First-principles data

Crystal & System & Method & Remark & Result \\
\hline
m-ZrO$_2$($\bar{1}$11) hydroxylated with 4.5 bridging OH nm⁻² & MoCl5 adsorbed on a full inhibitor layer of butylphosphonic acid (bound by BuPO3H2 + OH* → PC4H10O3* + H2O; 4.5 per nm²), surface cell area 1.33 nm² & r2SCAN+rVV10 & the reference layer relaxed to a lower form & shortest distance from the molecule's Cl to an inhibitor's H 2.80 Å; height of the precursor's Mo above the undisturbed layer's top heavy atom 0.5 Å \\
α-cristobalite SiO2(101) with 4.9 Si-H per nm² & reaction Si-H* + Ru(PhEt)(Et-chd) → Si-Ru(PhEt)(Et-chd·H)* (Ru(PhEt)(Et-chd) = (1-ethyl-1,4-cyclohexadiene)(ethylbenzene)ruthenium), 1.63 nm² cell, gas at 10 Pa & transition-state theory on rev-vdW-DF2//r2SCAN+rVV10 & this method missed its lab check on sticking probabilities; a lower path may exist; the product can fall back, so it assumes a further step that takes 1 s; with estimated vibrations & log10 of the net rate per site in s⁻¹, ignoring competing reactions (150 °C) -13.5; log10 of the net rate per site in s⁻¹, ignoring competing reactions (250 °C) -11.2; log10 of the net rate per site in s⁻¹, ignoring competing reactions (350 °C) -11.2; log10 of the net rate per site in s⁻¹, ignoring competing reactions (450 °C) -11.5 \\